DFT results

1. Ga₅P₄Sb (space group I4̄m2, no. 119): GFN1-xTB (tight binding) bulk modulus B 66 GPa
2. MgZr₂N (space group R3̄m, no. 166): HSE06 calculated bandgap energy 0.0 eV
3. RbI (space group F-43m): HSE06 calculated bandgap energy 4.8 eV; vs expt.: RbI (rocksalt, Fm-3m): band gap 6.1 eV
4. CaSnP2O8 (space group C2/m): MACE-MPA-0 (machine-learned potential) lowest zone-center optical phonon frequency (negative if imaginary) 76.26 cm⁻¹
5. InGa2BAs4 (space group R3m), -1.6% biaxial strain in the (0001) plane: PET-MAD-S 1.6 (machine-learned potential) average volume per atom 21 Å³ per atom
6. In₄PAsSb₂ (space group Pmm2, no. 25), under biaxial strain of +1% in the (001) plane, other dimensions fixed: HSE06 calculated bandgap energy 0.3 eV
7. Hf₂N₂Se (space group P6₃/mmc, no. 194): rev-vdW-DF2 calculated minimum direct energy gap 1.815 eV
8. WVIr₂ (space group P4/mmm, no. 123): PET-OMat-S (machine-learned potential) C44 183.9 GPa, Poisson's ratio (Hill) 0.269, isotropic aggregate VP 5.245 km s⁻¹, polycrystalline shear wave velocity 2.949 km s⁻¹, Debye temperature derived from elastic moduli 400.0 K
9. TaRhCoCu (space group F4̄3m, no. 216): OFR2 average volume per atom 13 Å³ per atom
10. Sb₂S₂Te (space group R3m, no. 160): HSE06+D3(BJ) (remark: doubtful: it includes the strain energy of another functional's geometry) energy difference ΔE with respect to the R3̄m phase -67.30 meV/atom
11. YWN₃ (space group P2₁/m, no. 11): B3PW91 calculated minimum direct energy gap 2.712 eV
12. CuAgAl2C2O2Cl8 (space group P1): LDA average volume per atom 22 Å³ per atom
13. CdZn4Se2Te3 (space group R3m), +2% uniaxial strain along [1-100]: HSE06 mean transverse strain ε_trans -0.550 %
14. Cu₂InBTe₂Se₂ (space group P1, no. 1): GGA-PBEsol (remark: without LO-TO splitting) highest-frequency Γ mode without LO–TO splitting 521 cm⁻¹
15. Y3BiO4Se2 (space group Amm2): HSE06 heat of formation -2.7 eV per atom
16. Mg2IrAl3 (space group P63/mmc): GGA-PBEsol lowest zone-center optical phonon frequency (negative if imaginary) 84.56 cm⁻¹, basal-plane ρe-ph at room temperature 32.66 μΩ cm, c-axis resistivity due to electron-phonon scattering at room temperature 18.60 μΩ cm, λep 0.510, 300 K electron mean free path 6.088 nm
17. KLiHgS₂ (space group I4̄m2, no. 119): GGA-PBEsol average volume per atom 23 Å³ per atom
18. YV₂Ga₂ (space group I4/mmm, no. 139), pressurized to 5 GPa: GGA-PBEsol average volume per atom 16 Å³ per atom
19. ScTiW₄ (space group F4̄3m, no. 216): GGA-PBEsol bulk modulus B 211 GPa
20. Zn2Cu (space group P4/nmm), -2.4% biaxial strain in the (001) plane: MGGAC D(E) averaged from about 0.2 eV below to about 0.2 eV above EF 0.209 states/eV per atom
21. KRhSe₂ (space group R3m, no. 160), (0001) in-plane biaxial strain of +3%: HSE06 (remark: without LO-TO splitting) highest-frequency Γ mode without LO–TO splitting 244 cm⁻¹
22. pyrite-type PtSb₂ (space group Pa3̄, no. 205), (001) in-plane biaxial strain of -0.75%: rev-vdW-DF2 D(E) averaged from about 0.4 eV below to about 0.4 eV above EF 0.198 states/eV per atom, elastic strain energy 2.024 meV/atom, ⟨σ∥⟩ (tension positive) -1.896 GPa
23. CuAgGeS₂Te (space group Cm, no. 8), under biaxial strain of +3% in the (010) plane, other dimensions fixed: r²SCAN lowest zone-center optical phonon frequency (negative if imaginary) 40.09 cm⁻¹
24. V₂MoCo₉ (space group P3̄m1, no. 164): LDA (remark: doubtful: it includes the strain energy of another functional's geometry) mixing enthalpy with respect to Pm3̄m VCo₃ and Pm3̄m MoCo₃ -2.191 meV/atom
25. HgMg₃S₂Te₂ (space group P3m1, no. 156): r2SCAN+SOC heat of formation -1.0 eV per atom
26. Na₂In₃Cl₅ (space group C2/m, no. 12): mBEEF (remark: doubtful: it includes the strain energy of another functional's geometry) heat of formation -1.3 eV per atom
27. TiV5Sn2 (space group P-4m2): optB88-vdW D(E) averaged from about 0.2 eV below to about 0.2 eV above EF 1.634 states/eV per atom
28. Fr2SnCl4 (space group I4/mmm): rMS-RPBEl CBM effective mass 0.33 mₑ
29. Sc₆Co₃InGa₂ (space group Cmmm, no. 65): r²SCAN (remark: doubtful) G_Hill 57.60 GPa, VRH Young's modulus 142.0 GPa, largest normal-mode wavenumber at the simulation cell's Brillouin-zone center 270.3 cm⁻¹, mixing enthalpy with respect to P4/mmm Sc₂CoIn and P4/mmm Sc₂CoGa 12.53 meV/atom, Poisson's ratio (Hill) 0.233, isotropic aggregate VP 5.526 km s⁻¹
30. TaWTi (space group Amm2): r²SCAN λep 0.709, 300 K electron mean free path 3.520 nm
31. SnGe2C (space group R3m), -1% biaxial strain in the (0001) plane: r²SCAN D(E) averaged from about 0.2 eV below to about 0.2 eV above EF 0.044 states/eV per atom, elastic strain energy 2.785 meV/atom, ⟨σ∥⟩ (tension positive) -2.361 GPa
32. LaCu2GeSi (space group I4mm): GGA-PBEsol C33 171.2 GPa, C44 80.66 GPa, Poisson's ratio (Hill) 0.254, isotropic aggregate VP 5.309 km s⁻¹, polycrystalline shear wave velocity 3.048 km s⁻¹, Debye temperature derived from elastic moduli 391.6 K